Simulation summary

| formula | case | method | remark | work function of the uncoated surface [eV] |
|---|---|---|---|---|
| bare Ti(0001) | ordered monolayer of the amine C18H39N (R-NH2 → RNH2*, R = octadecyl), 5.39 molecules per nm², 2 per cell | optB88-vdW on rev-vdW-DF2 geometries | not checked against measurements; r2SCAN+rVV10's magnetism here may be an artefact; noisy by about 0.05 eV | 4.58 |
| clean cobalt (0001) surface | ordered monolayer of the phosphonic acid C7H9O3P (R-PO(OH)2 → RPO3H* + ½ H2, R = benzyl), areal density 3.81 nm⁻², 2-molecule supercell | optB88-vdW on rev-vdW-DF2 geometries | not checked against measurements; noisy by about 0.05 eV | 5.23 |
| clean iridium (111) surface | ordered monolayer of the carboxylic acid C5H10O2 (R-COOH → RCOO* + ½ H2, R = butyl), areal density 3.93 nm⁻², 1-molecule supercell | BEEF-vdW on rev-vdW-DF2 geometries | not checked against measurements | 5.71 |
| clean aluminum (111) surface | ordered monolayer of the thiol C6HF5S (R-SH → RS* + ½ H2, R = pentafluorophenyl), areal density 3.63 nm⁻², 2-molecule supercell | rev-vdW-DF2 | not checked against measurements | 4.27 |
| clean molybdenum (110) surface | ordered monolayer of the alcohol C4H10O (R-OH → RO* + ½ H2, R = butyl), areal density 4.77 nm⁻², 1-molecule supercell | optB88-vdW on rev-vdW-DF2 geometries | not checked against measurements; noisy by about 0.05 eV | 4.85 |
| clean platinum (111) surface | ordered monolayer of the carboxylic acid C3H6O2 (R-COOH → RCOO* + ½ H2, R = ethyl), areal density 4.28 nm⁻², 2-molecule supercell | optB88-vdW on rev-vdW-DF2 geometries | not checked against measurements; noisy by about 0.05 eV | 5.99 |
| bare Nb(110) | ordered monolayer of the phosphonic acid C18H39O3P (R-PO(OH)2 → RPO3H* + ½ H2, R = octadecyl), 5.21 molecules per nm², 2 per cell | optB88-vdW on rev-vdW-DF2 geometries | not checked against measurements; noisy by about 0.05 eV | 4.71 |
| clean (110) facet of RuAl | ordered monolayer of the alcohol C12H26O (R-OH → RO* + ½ H2, R = dodecyl), areal density 3.19 nm⁻², 2-molecule supercell | optB88-vdW on rev-vdW-DF2 geometries | not checked against measurements; r2SCAN+rVV10's magnetism here may be an artefact; noisy by about 0.05 eV | 4.92 |
| Ta-terminated (0001) face of θ-TaN | ordered monolayer of the carboxylic acid C19H38O2 (R-COOH → RCOO* + ½ H2, R = octadecyl), areal density 3.84 nm⁻², 2-molecule supercell | BEEF-vdW on rev-vdW-DF2 geometries | not checked against measurements | 5.25 |
| clean tantalum (110) surface | ordered monolayer of the thiol C6HF5S (R-SH → RS* + ½ H2, R = pentafluorophenyl), areal density 3.72 nm⁻², 2-molecule supercell | optB88-vdW on rev-vdW-DF2 geometries | not checked against measurements; noisy by about 0.05 eV | 4.99 |
| bare NiAl(110) | ordered monolayer of the alkyne C6H10 (R-C≡CH → RCC* + ½ H2, R = butyl), 4.33 molecules per nm², 1 per cell | optB88-vdW on rev-vdW-DF2 geometries | not checked against measurements; noisy by about 0.05 eV | 4.91 |
| clean (110) facet of RuO2 | ordered monolayer of the sulfonic acid C8H18O3S (R-SO3H → RSO3* + H*, R = octyl, H* on a surface anion), areal density 3.4 nm⁻², 2-molecule supercell | rev-vdW-DF2 | not checked against measurements; r2SCAN+rVV10's magnetism here may be an artefact | 5.68 |
| bare Au(111) | ordered monolayer of the thiol C11H22S (R-SH → RS* + ½ H2, R = undec-10-enyl), 4.58 molecules per nm², 1 per cell | BEEF-vdW on rev-vdW-DF2 geometries | not checked against measurements; without the herringbone reconstruction | 5.34 |
| bare Cu(100) | ordered monolayer of the phosphonic acid C6H6F9O3P (R-PO(OH)2 → RPO3H* + ½ H2, R = 1H,1H,2H,2H-perfluorohexyl), 2.25 molecules per nm², 1 per cell | optB88-vdW on rev-vdW-DF2 geometries | not checked against measurements; noisy by about 0.05 eV | 4.83 |
| bare tetragonal W2N(001), of the β-Mo2N type | ordered monolayer of the amine C4H11N (R-NH2 → RNH2*, R = butyl), 5.46 molecules per nm², 1 per cell | optB88-vdW on rev-vdW-DF2 geometries | not checked against measurements; noisy by about 0.05 eV | 4.23 |